First-principles data

crystal  space group  theory  remark  result
Ni3SbP4O16  Pm  HSE06  -  calculated direct gap Eg^dir 0.27 eV
CuHgSe2O6  P2_1/c  HSE06  -  calculated direct gap Eg^dir 3.86 eV; calculated SOC-corrected band gap 3.85 eV
SnV(PO4)2  P21/m  HSE06  -  calculated direct gap Eg^dir 1.41 eV; calculated SOC-corrected band gap 1.41 eV
CuCa5O6  C2/m  r2SCAN+U  -  calculated direct gap Eg^dir 1.65 eV
CrAsS3  Pnma  HSE06  -  calculated direct gap Eg^dir 1.76 eV
C24H24MnN6O4  P-1  HSE06  -  calculated direct gap Eg^dir 3.45 eV
MnLiNaCl6  P312  HSE06  -  calculated direct gap Eg^dir 2.27 eV
double perovskite MoNiBa2O6  -  r2SCAN+U  -  calculated direct gap Eg^dir 2.83 eV
Co2TlLiF8  Cmmm  HSE06  -  calculated direct gap Eg^dir 2.41 eV; calculated SOC-corrected band gap 2.37 eV
TaMoS4  Cmm2  r2SCAN+rVV10  -  calculated direct gap Eg^dir 0.31 eV; calculated SOC-corrected band gap 0.00 eV
C15H23AlSi  P-1  HSE06  -  calculated direct gap Eg^dir 3.50 eV; calculated SOC-corrected band gap 3.45 eV
BiTlFr2I6  Fm-3m  r2SCAN+rVV10  -  calculated direct gap Eg^dir 1.33 eV; calculated SOC-corrected band gap 0.08 eV; calculated smallest direct gap including spin–orbit coupling (SOC) 0.08 eV
SnBa4F10  I4/m  HSE06  -  calculated direct gap Eg^dir 6.16 eV; calculated SOC-corrected band gap 5.94 eV; calculated smallest direct gap including spin–orbit coupling (SOC) 6.07 eV
ZnCm2(SO4)2(TeO3)2  P-1  HSE06  -  calculated direct gap Eg^dir 5.94 eV; calculated SOC-corrected band gap 5.17 eV
C9H10O4  P2_1  HSE06  -  calculated direct gap Eg^dir 4.76 eV; calculated SOC-corrected band gap 4.76 eV
C8H24AsInSi2  P-1  r2SCAN+rVV10  -  calculated direct gap Eg^dir 4.07 eV
Li3SmSb2  P-3m1  HSE06  4f levels left out  calculated direct gap Eg^dir 1.22 eV
TlRbS3  P2_1  HSE06  -  calculated direct gap Eg^dir 1.93 eV; calculated SOC-corrected band gap 1.80 eV; calculated smallest direct gap including spin–orbit coupling (SOC) 1.91 eV
RbO3  P2_1/c  r2SCAN  -  calculated direct gap Eg^dir 1.69 eV
LiTl2AlCl6  Fm-3m  HSE06  -  calculated direct gap Eg^dir 5.24 eV; calculated SOC-corrected band gap 4.95 eV; calculated smallest direct gap including spin–orbit coupling (SOC) 4.95 eV
AmS2I2  P-1  HSE06  -  calculated direct gap Eg^dir 0.78 eV
C26H34Cl4NOPPd  P1  HSE06  -  calculated direct gap Eg^dir 3.67 eV; calculated SOC-corrected band gap 3.62 eV
C4H10N8O6Sr  P-1  HSE06  -  calculated direct gap Eg^dir 2.99 eV; calculated SOC-corrected band gap 2.93 eV
K2NpBr2Cl4  C2/m  HSE06  -  calculated direct gap Eg^dir 3.41 eV
orthorhombic SiS2  Ibam  HSE06  -  calculated direct gap Eg^dir 4.21 eV; calculated SOC-corrected band gap 3.84 eV
RuMgBi2O6  P2_1/c  HSE06  -  calculated direct gap Eg^dir 2.20 eV
MgCsSbTe3  P2_1/m  r2SCAN+rVV10  -  calculated direct gap Eg^dir 1.57 eV; calculated SOC-corrected band gap 1.15 eV
ordered RbI0.75Br0.25  Cmmm  HSE06  -  calculated direct gap Eg^dir 4.87 eV; calculated SOC-corrected band gap 4.56 eV; calculated smallest direct gap including spin–orbit coupling (SOC) 4.56 eV
Sr3P2O2S6  P-3m1  r2SCAN  -  calculated direct gap Eg^dir 2.17 eV
IrCrGaO6  P4_2nm  HSE06  -  calculated direct gap Eg^dir 0.90 eV
C6H18Cl2N2O2  P-1  HSE06  -  calculated direct gap Eg^dir 6.90 eV; calculated SOC-corrected band gap 6.84 eV
TiSeS  R3m  HSE06  -  calculated direct gap Eg^dir 0.67 eV; calculated SOC-corrected band gap 0.00 eV